Q: What does r²SCAN+rVV10 give for triclinic CdBiSb in #1?
A: The nearest-neighbour bond length d(Cd–Sb) is 2.93 Å, the nearest-neighbour bond length d(Cd–Bi) is 3.04 Å and the nearest-neighbour bond length d(Bi–Sb) is 3.12 Å.

Task: estimate the DFT-r2SCAN result for orthorhombic Sr₂NiPt₂ in #71.
Answer: nearest-neighbour bond length d(Ni–Pt) 2.56 Å and nearest-neighbour bond length d(Sr–Pt) 3.14 Å

Task: estimate the r²SCAN+rVV10 result for orthorhombic C₃H₁₀Cl₂N₂Pt in #57.
Answer: nearest-neighbour bond length d(N–H) 1.02 Å, nearest-neighbour bond length d(H–C) 1.09 Å, nearest-neighbour bond length d(N–Pt) 2.04 Å and nearest-neighbour bond length d(H–Cl) 2.27 Å

Task: estimate the DFT-r2SCAN result for CaLaZn3 in Cmcm.
Answer: distance between nearest zinc atoms 2.60 Å, nearest-neighbour bond length d(Ca–Zn) 3.08 Å and nearest-neighbour bond length d(La–Zn) 3.25 Å